Q: What does r²SCAN ΔSCF on r²SCAN+rVV10 geometries give for a Si atom (bonded to 3 O and C) of intact adsorbed SiMe(OMe)3 on adsorbate-free Cu (111) facet (1.14 nm⁻² coverage) (remark: not checked against measurements)?
A: The initial-state part of the Si 2p3/2 shift (relative to Si bonded to 3 O and C in gaseous SiMe(OMe)3, after adding the adsorbate-free surface's work function) is 1.95 eV.

Q: What does r²SCAN ΔSCF on r²SCAN+rVV10 geometries give for a Si atom (in Cl5Si2; bonded to 3 Cl and Si, and to O of the surface) of the adsorbed product of the step O-H* + Si2Cl6 → O-Si(SiCl3)Cl2* + HCl (SiCl3 = trichlorosilyl) on hydroxylated hexagonal La2O3(0001), with 10.0 OH per nm² (coverage 0.83 per nm²) (remark: not checked against measurements; one of several forms of this termination; the surface is metastable, as it has a lower form; the product may have lower forms)?
A: The initial-state part of the Si 2p3/2 shift (relative to Si bonded to 3 Cl and Si in gaseous Si2Cl6) is -2.03 eV.